{"formula": "NiAl", "sg": "Pm-3m", "case": "free-standing 0.72 nm thick (100) film, 5 atomic layers, both faces Al-terminated, 300 K, current along [011]", "xc": "r2SCAN", "remark": "not checked against measurements; magnetic here, unlike the bulk, perhaps spuriously; another spin state competes", "percentage of ballistic conductance carried by majority-spin electrons [%]": 60}
{"formula": "reaction Ti(C6H6)2* → Ti(cyclo[CCHCHCHCHCH])(C6H6)* + H* on Si-terminated C54-TiSi2(111) precovered with 1.7 C6H6 per nm²", "case": "simulation cell of 1.82 nm² in the surface plane", "xc": "RPBE//rev-vdW-DF2", "remark": "the barrier may be too low, as DFT didn't follow the whole path; it binds differently on the clean surface", "transition-state destabilization relative to the clean surface, both energies referenced to the gas (positive = less stable) [eV]": 0.32}
{"formula": "gaseous InMe3(OH2)", "case": "name: aquatrimethylindium", "xc": "binary-encounter-Bethe (BEB) theory on G0W0 levels//ωB97X-D3(BJ)", "remark": "not checked against measurements", "total electron-impact ionization cross section at 70 eV [Å²]": 17.5, "total electron-impact ionization cross section at 100 eV [Å²]": 17.1, "total electron-impact ionization cross section at 200 eV [Å²]": 13.7, "total electron-impact ionization cross section at 500 eV [Å²]": 8.22, "total electron-impact ionization cross section at 1000 eV [Å²]": 5.04}
{"formula": "Co(tmeda)Cl2 adsorbed on Si-terminated CoSi2(111) precovered with 6.1 I per nm²", "case": "1.49 nm² cell, tmeda: tetramethylethylenediamine", "xc": "RPBE//rev-vdW-DF2", "remark": "the same calculation in rev-vdW-DF2 missed its lab check on clean surfaces; an adsorbed state may be short-lived; the clean surface was searched harder than the layer; it binds differently on the clean surface", "E_ads − E_ads(clean surface), positive if weaker [eV]": 1.25}